CaV1.5Sc0.5O4 (P21/c), random alloy
functional: r2SCAN+U
site-averaged size of the atomic-sphere spin moment on vanadium: 1.50 μB

LaRh1.5Co0.5Ge2 (I4/mmm), disordered solid solution
functional: r²SCAN
site-averaged size of the atomic-sphere spin moment on cobalt: 1.30 μB